First-principles data

(10-10)-oriented ε-titanium monoxide surface, 7.1 Å thick by DFT (LDA) => D(E) averaged from about 0.2 eV below to about 0.2 eV above EF 0.725 states/eV per atom
(110)-oriented zinc blende beryllium telluride surface, 9.9 Å thick by r2SCAN+D4 => conduction band minimum below the vacuum level 3.53 eV